Computed values

DFT (PBEsol) predicts that aluminum-doped wurtzite ZnO (4.17% of the cation sites) with 2.08% compensating cation vacancies (stress-free, one quasi-random Zn45Al2O48 cell) (remark: not checked against measurements; the gap is narrow, which makes responses unsure) has an electromechanical coupling coefficient k_t² of 7.8 %.